r²SCAN+rVV10 predicts that rhombohedral K4Y3PaS8 [R-3m] has a sizes of spin moments (with spin-orbit coupling, Pa) of 1.01 μB and a net spin moment (with spin-orbit coupling) of 1.60 μB per formula unit. r2SCAN predicts that monoclinic Li3PuTi2S6 [C2/m] has a sizes of spin moments (with spin-orbit coupling, Pu) of 4.33 μB and a sizes of spin moments (with spin-orbit coupling, Ti) of 0.84 μB. r²SCAN+U+rVV10 gives Fr2NaCrCl6 [Fm-3m] a sizes of spin moments (with spin-orbit coupling, Cr) of 2.75 μB. r²SCAN+U predicts that monoclinic CuAuF6 [P21/c] has a sizes of spin moments (with spin-orbit coupling, Cu) of 0.75 μB and a sizes of spin moments (with spin-orbit coupling, Au) of 0.40 μB. r2SCAN gives triclinic RhPd3Pt8 [P1] a sizes of spin moments (with spin-orbit coupling, Rh) of 0.79 μB, a sizes of spin moments (with spin-orbit coupling, Pd) of 0.20 μB, a sizes of spin moments (with spin-orbit coupling, Pt) of 0.23 μB and a net spin moment (with spin-orbit coupling) of 3.15 μB per formula unit. r²SCAN+U gives monoclinic Rb2LiPuBr6 [P21/c] a sizes of spin moments (with spin-orbit coupling, Pu) of 4.65 μB and a net spin moment (with spin-orbit coupling) of 4.86 μB per formula unit. r2SCAN predicts that tetragonal Mg4MnPt15 [P4/mmm] has a sizes of spin moments (with spin-orbit coupling, Mn) of 4.03 μB. r2SCAN gives TiPt5Zn4 [P4/mmm] a sizes of spin moments (with spin-orbit coupling, Ti) of 0.60 μB.